Computed values

We ran r2SCAN+rVV10 on the etch step (*Ge)(*GeCl)(*Si)SiCl + HCl(g) → (*GeCl)(*Si)SiCl2 + *GeH (HCl breaking the Si-Ge back bond) on Si0.5Ge0.5(100)-(2×1) with its dimer atoms each bearing one Cl (cell area 1.22 nm²) (remark: one random arrangement of the alloy) and found that its interatomic Si-Cl distance in the activated complex (bond made by the reaction) is 2.81 Å, its interatomic Ge-H distance in the activated complex (bond made by the reaction) is 1.76 Å, its interatomic Cl-H distance in the activated complex (bond cleaved by the reaction) is 1.83 Å, its interatomic Si-Ge distance in the activated complex (bond cleaved by the reaction) is 2.78 Å and its lower bound on the imaginary-mode wavenumber of the transition state is 476 cm-1.
When the etch step (*CH2)(*O)2SiF + HCl(g) → (*O)2SiClF + *CH3 (HCl breaking the Si-C back bond; CH2 in place of one of the site's O neighbours) on α-cristobalite SiO2(101) with 4.9 single Si-OH groups per nm² (cell area 1.63 nm²) is calculated with r2SCAN+rVV10, the interatomic Si-Cl distance in the activated complex (bond made by the reaction) is 2.55 Å, the interatomic C-H distance in the activated complex (bond made by the reaction) is 1.19 Å, the interatomic Cl-H distance in the activated complex (bond cleaved by the reaction) is 1.91 Å, the interatomic Si-C distance in the activated complex (bond cleaved by the reaction) is 2.12 Å and the lower bound on the imaginary-mode wavenumber of the transition state is 285 cm-1.